DFT results

The (110) surface of MgSc2Mn in P4/mmm, #123 (4.5 Å thick layer) was studied in MACE-MPA-0 (machine-learned potential), where its specific surface energy equals 0.98 J/m^2.

The (11-20) surface of CaZnSbH in R-3m (6.5 Å film) was studied in DFT-PBEsol, where its specific surface energy equals 0.59 J/m^2.

The (010) surface of Sc3RhCo2Ge3 in Amm2, #38 (11.0 Å thick layer) was studied in r2SCAN+rVV10, where its specific surface energy equals 2.36 J/m^2.

Within hybrid DFT (HSE06), the (11-20) surface of Y4C2Te in R-3m, #166 (3.7 Å thick layer) (remark: doubtful: it includes the strain energy of another functional's geometry) is found to have a specific surface energy of 0.80 J/m^2.